First-principles data

intermediate in the aqueous oxidation of the Ga-As bond of Ga(OH)₂(H₂O)-AsH₂ (a cluster model of GaAs) by H₂O₂, 6 further explicit waters, etchant at 1 mol/L, multistep oxidation; at this point: with the bond whole and a new group other than water on the metal / ωB97M-V/SMD//B3LYP-D4 / Wiberg bond index of the Ga–As bond to the leaving group 0.99 / net atomic charge of the gallium centre from intrinsic atomic orbitals 1.05 e / IAO atomic charge on the departing As atom -0.10 e